With r2SCAN, we obtain for AlSiCN (R3m, no. 160) a density of 3.24 g/cm³ and a cohesive energy of 6.08 eV/atom. With r2SCAN, we obtain for Ta2Ge (P-62m, no. 189) a density of 14.28 g/cm³, an energy above competing phases of 129 meV/atom, a cohesive energy of 6.86 eV/atom and a states at Fermi level of 0.96 per eV per atom. With rev-vdW-DF2, we obtain for GeSe2 (R-3m) a density of 5.44 g/cm³, an energy above competing phases of 94 meV/atom and a states at Fermi level of 0.48 per eV per atom. When GeSe2 (amorphous) is measured, the density is 4.16 g/cm³ (293 K). With r2SCAN, we obtain for MgS2 (Pnnm, no. 58) a density of 2.52 g/cm³, an energy above competing phases of 43 meV/atom and a cohesive energy of 3.61 eV/atom. Calculations on BaOs4B4 (P42/n, no. 86) with BEEF-vdW yield a density of 12.88 g/cm³, an energy above competing phases of 87 meV/atom and a states at Fermi level of 0.76 per eV per atom. With r2SCAN, we obtain for YAs (P63/mmc) a density of 5.44 g/cm³, an energy above competing phases of 53 meV/atom, a cohesive energy of 5.26 eV/atom and a states at Fermi level of 0.08 per eV per atom. When YAs (Fm-3m) is measured, the density is 5.59 g/cm³ (298 K) and the cohesive energy is 1043 kJ/mol (heats of formation). Calculations on Ba2SrPbMn3O10 (Cmc21) with r2SCAN yield a density of 6.50 g/cm³, an energy above competing phases of 44 meV/atom and a cohesive energy of 5.17 eV/atom. Calculations on Ba6HfTe4S6 (P-3, no. 147) with r²SCAN+rVV10 yield a density of 5.26 g/cm³, an energy above competing phases of 65 meV/atom and a cohesive energy of 4.82 eV/atom. With r²SCAN+rVV10, we obtain for tetradymite-type Sb2Te2Se a density of 6.18 g/cm³, an energy above competing phases of -12 meV/atom and a cohesive energy of 2.86 eV/atom. With r²SCAN+rVV10, we obtain for Th4As5S3 (P4mm) a density of 8.50 g/cm³, an energy above competing phases of 5 meV/atom, a cohesive energy of 5.83 eV/atom and a states at Fermi level of 0.23 per eV per atom. With r2SCAN, we obtain for Zr2NbBeB5 (P3m1, no. 156) a density of 6.11 g/cm³, an energy above competing phases of 30 meV/atom, a cohesive energy of 6.76 eV/atom and a states at Fermi level of 0.11 per eV per atom. With r2SCAN, we obtain for Rb2Si2O5 (R-3, no. 148) a density of 3.17 g/cm³, an energy above competing phases of 13 meV/atom and a cohesive energy of 5.50 eV/atom. In experiments on Rb2Si2O5 (amorphous), the density is 3.275 g/cm³. Calculations on MgGa4Al3 (P4/mmm, no. 123) with r2SCAN yield a density of 4.68 g/cm³, an energy above competing phases of 101 meV/atom and a states at Fermi level of 0.39 per eV per atom. With rev-vdW-DF2, we obtain for Sb2Te (P-3m1) a density of 6.68 g/cm³, an energy above competing phases of 80 meV/atom and a states at Fermi level of 0.57 per eV per atom. Calculations on K2HgSnTe4 (I-42m, no. 121) with r²SCAN+rVV10 yield a density of 5.58 g/cm³, an energy above competing phases of -24 meV/atom and a cohesive energy of 2.70 eV/atom. With r2SCAN, we obtain for BaCuOSe (Cmme) a density of 5.62 g/cm³, an energy above competing phases of 257 meV/atom, a cohesive energy of 4.22 eV/atom and a states at Fermi level of 0.59 per eV per atom. Calculations on CeTiO4 (I41/amd, no. 141) with r²SCAN+U yield a density of 4.95 g/cm³ and an energy above competing phases of 92 meV/atom. With r2SCAN, we obtain for FeCoNi2 (P4/mmm, no. 123) a density of 8.87 g/cm³, an energy above competing phases of 23 meV/atom, a cohesive energy of 4.78 eV/atom and a states at Fermi level of 0.59 per eV per atom. Calculations on Os3PtCu (P-3m1, no. 164) with r2SCAN yield a density of 19.84 g/cm³, a cohesive energy of 6.77 eV/atom and a states at Fermi level of 0.56 per eV per atom. Calculations on ZnBeS2 (I-42d, no. 122) with r2SCAN yield a density of 3.42 g/cm³, an energy above competing phases of 13 meV/atom and a cohesive energy of 3.88 eV/atom. Calculations on Lu3GaSe2 (Immm) with r²SCAN+rVV10 yield a density of 9.18 g/cm³, an energy above competing phases of -20 meV/atom, a cohesive energy of 5.20 eV/atom and a states at Fermi level of 0.17 per eV per atom. With r2SCAN, we obtain for SrAl2O(BO3)2 (P-6) a density of 2.73 g/cm³, an energy above competing phases of 24 meV/atom and a cohesive energy of 6.50 eV/atom. Calculations on DyCuZnSi2 (I-4m2, no. 119) with r2SCAN yield a density of 7.15 g/cm³, an energy above competing phases of 39 meV/atom and a states at Fermi level of 0.25 per eV per atom. With r2SCAN, we obtain for Sr4HgAl6O14 (P42/mnm, no. 136) a density of 3.66 g/cm³, an energy above competing phases of 25 meV/atom and a cohesive energy of 5.82 eV/atom.